Computed values

Zn₃₀SiTe₂₉ (P1, no. 1)
functional: r2SCAN meta-GGA
E_form: -0.5 eV atom⁻¹

Ir₃Si₄ (Pnma, no. 62)
functional: r2SCAN meta-GGA
modulus of rigidity (G): 109 GPa
Young's modulus of elasticity: 279 GPa

RhNa₂F₆ (P3̄1m, no. 162)
functional: r2SCAN meta-GGA
maximum local moment m_max: 0.58 μB
net magnetization: 0.00 T
E(lowest non-FM order) − E(FM): -4 meV per magnetic atom

Sc₂TeS₂ (R3̄m, no. 166)
functional: r2SCAN meta-GGA
E_form: -1.8 eV atom⁻¹

Be₂Pt₃Nd (Cmmm, no. 65)
functional: r2SCAN meta-GGA
mean atomic volume: 16 Å³/atom

BaAl2HfO6 (P-1)
functional: HSE06 hybrid DFT
calculated VBM–CBM gap: 6.5 eV

B₂O₃ (boron oxide) (Cmcm, no. 63)
functional: r2SCAN meta-GGA
volumetric mass density: 2.32 g/cm3
energy relative to competing phases: 35 meV/atom
cohesive energy (E_coh): 6.69 eV atom⁻¹
measured: B2O3 (amorphous): density = 1.85 g/cm³ (annealed glass); B2O3 (hexagonal, P3121): cohesive energy = 6.4718 eV per atom (0 K)

MoW₃C₄ (Imm2, no. 44), Cu at infinite dilution
functional: r2SCAN meta-GGA
Cu solution enthalpy: 4.07 eV
ΔH_sol(Cu) at saturation: 4.07 eV
Cu-induced volume change per dopant atom: -0.9 Å3
change in heat of solution ΔH_sol on going from the elemental reference to saturation: 0.00 eV

(0001)-oriented Ge₃B₇As₃N₇ surface (P3̄, no. 147)
functional: r2SCAN meta-GGA
E_vac − E_VBM: 5.6 eV

PtMg₆O₈ (Cmcm, no. 63)
functional: HSE06 hybrid DFT
net magnetic moment μ: 0.0 μB/atom

Ga₂Fe₃Te₂ (C2/m, no. 12)
functional: r2SCAN meta-GGA
mean atomic volume: 20 Å³/atom

InScMgS₄ (P4₁22, no. 91)
functional: r2SCAN+rVV10
calculated VBM–CBM gap: 2.4 eV

PtNi₂Co₃ (C2/m, no. 12)
functional: r2SCAN meta-GGA
volumetric mass density: 11.73 g/cm3
energy relative to competing phases: 51 meV/atom
cohesive energy (E_coh): 4.90 eV atom⁻¹
total DOS at the Fermi energy: 0.79 per eV per atom

AuHg2 (P63/mmc), (20-21) surface
functional: r2SCAN+rVV10
remark: perhaps lowered by a distortion
surface energy: 0.4 J/m²

Sr₃As₂S₆ (R3c, no. 161)
functional: optB86b-vdW
E_form: -1.3 eV atom⁻¹

(101̄7)-oriented LuFrO₂ surface (R3̄m, no. 166)
functional: r2SCAN+rVV10
surface energy: 0.4 J/m²